Simulation summary

crystal; system; functional; remark; mean W-H nearest-neighbour distance for bonds between added atoms and the substrate [Å]
bcc W(110) with an ordered adlayer of one H atom per primitive surface cell; (1×1) surface cell; r²SCAN; the layer's order was imposed; 1.99